Calculated properties

* F₃Nb₂O₃ in R-3m: r2SCAN ρλ figure of merit along the worst transport axis 25.9 ×10⁻¹⁶ Ω m²
* AgPd₉Zr₂ in P4/mmm: r2SCAN ρλ figure of merit along the worst transport axis 66.9 ×10⁻¹⁶ Ω m²
* CaGaIr₂Si in P4/nmm: r2SCAN ρλ figure of merit along the worst transport axis 22.5 ×10⁻¹⁶ Ω m²
* Zr3AuZn8 in R3m: r2SCAN ρλ figure of merit along the worst transport axis 41.9 ×10⁻¹⁶ Ω m², spin polarization P of the electric current -45 %